Computed values

Task: estimate the r²SCAN result for the Σ5 (310)[001] symmetric tilt grain boundary in bcc Mo (pulled along its normal at 0 K with the lateral lattice held, 26-site bicrystal 3.2 Å across at its narrowest with boundaries 13 Å apart, 450 eV cutoff, strain counted from the clean bicrystal's length, tension positive).
Answer: normal stress at 14.25% elongation 34.6 GPa

Task: estimate the r²SCAN result for a perfect crystal of fcc Cu (pulled normal to (111) at 0 K with the lateral lattice held and no shear, in its smallest cell, which allows no slip, tension positive).
Answer: normal stress at 30% elongation 22.5 GPa